Computed values

crystal  symmetry  functional  Ti 3d-band center vs. VBM (occupied states) [eV]  number of electrons in occupied 3p states per S atom  S 3p-band center vs. VBM (occupied states) [eV]
Cu3InTiS4  P21/m  r2SCAN  -2.81  4.8  -3.65